formula  space group  case  functional  r_min(B–Ti), charge state q = -3 [Å]  off-center distance of the B dopant, charge state -3 [Å]
rhombohedral barium titanate  #160  boron substituting for oxygen (B_O)  DD-RSH-CAM  1.99  0.07